compound & system & method & remark & E_mix (reference: BiVC2 and PVC2 sheets of the same type) [meV atom⁻¹] \\
\hline
BiP2V3C6 & sheet & GGA-PBEsol & doubtful: the cell and its end members may not have kept one structure & -80.35 \\